Simulation summary

| crystal | symmetry | theory | result |
|---|---|---|---|
| Ga2In2Ge | P4/mbm | r²SCAN | resistivity–mean free path product along the worst axis 13.7 ×10⁻¹⁶ Ω m² |
| Ta3SeBr4Cl3 | P3m1 | r²SCAN+rVV10 | effective mass of electrons 2.90 m0 |
| Zn3MgSe4 | I-42m | r²SCAN | effective hole mass parallel to the ab plane 0.80 m0; effective hole mass along the crystallographic c axis 0.80 m0 |
| Ba2Rb2CsBr7 | Imm2 | r²SCAN+rVV10 | heat of formation -2.17 eV per atom |
| Au6RhMg5 | Immm | r²SCAN | bulk modulus 107 GPa |
| UGaBa2O6 | Fm-3m | r²SCAN+U | asymmetry parameter η of the O EFG tensor 0.00; absolute value of eQV_zz/h at the oxygen nucleus 2.11 MHz; maximum oxygen nuclear quadrupole resonance (NQR) frequency 0.632 MHz |
| Rh3MgC | Pm-3m | r²SCAN | Rh–C nearest-neighbor distance 2.02 angstrom; Mg–Rh nearest-neighbor distance 2.85 angstrom |
| CoAs4F18 | P21/c | r²SCAN+U+rVV10 | E_above_hull 0.0 meV atom⁻¹; density 3.77 g/cc |